First-principles data

We ran r2SCAN+U on SrMnO3 in P6_3/mmc, no. 194 and found that its volume is 12.3 Å³/atom. We ran DFT (r2SCAN) on Mg6RuO8 in Fm-3m and found that its density is 4.13 g/cm³, its energy above competing phases is 38 meV/atom and its cohesive energy is 5.20 eV/atom. We ran DFT (r2SCAN) on Ca(O2)2 in C2/m, no. 12 (remark: the magnetic order is undecided) and found that its largest atomic moment is 0.34 μB, its magnetisation is 0.36 T, its size of the spin polarisation at Fermi level is 100 % and its lead of parallel spins over the best other order is 1 meV per magnetic atom. When FrAu3S2 in C2, no. 5 is calculated with HSEsol, the theoretical band gap is 3.58 eV. When SrMgSn in Pnma, no. 62 is calculated with DFT (PBE), the bulk modulus is 36 GPa. We ran DFT (PBEsol) on Lu3CuSiS7 in P6_3, no. 173 and found that its net moment is 0.00 μB/atom. When Na2MnAlH6 in Fm-3m, no. 225 is calculated with DFT (r2SCAN), the energy of formation is -0.09 eV/atom. When Li2TiO3 (C2/c) is measured, the density is 3.42 g/cm³. When Li2TiO3 in Cmc2_1, no. 36 is calculated with hybrid DFT (HSE06), the theoretical least direct gap is 6.02 eV and the density is 2.74 g/cm³.